First-principles data

Formula & Functional & Hole effective mass in the heaviest direction [m_0] & Density of states effective mass of holes mdh [m_0] & Energy separation between the highest and second-highest valence bands at the VBM k-point [eV] & Smallest energy separation to the next band among states near the valence band maximum [eV] & Magnitude of the exchange splitting of the valence band edge [eV] \\
\hline
rock-salt MgO & a calculation of effective masses (r2SCAN on HSE06's structure, without spin-orbit coupling) & 2.24 & 5.03 & 0.00 & 0.00 & 0.00 \\